* adatom of tungsten on (110)-oriented b.c.c. tungsten, bulk-truncated surface: r2SCAN meta-GGA (remark: not checked against measurements) formation energy referenced to the bulk 1.31 eV
* insertion reaction SiCl(CH₃)₃ + SiCl₂ → CH₃Si(CH₃)₂SiCl₃ in the gas phase: CCSD(T)//ωB97X-D3(BJ) (remark: the same calculation in ωB97M-V missed its lab check on activation energies) ΔH‡ (298 K, singlet path, vs. separated reactants) 56.2 kJ mol⁻¹